DFT results

1. monoclinic C3 Si2 Sn1 (Cm): PBE a-axis lattice constant 16.98 angstrom, unit-cell edge length b 3.260 angstrom, length of lattice vector c 5.676 angstrom
2. Ru2RhCo2 (R3m), (11-20) surface, 6.5 Å film: PBEsol specific surface energy 2.91 J/m2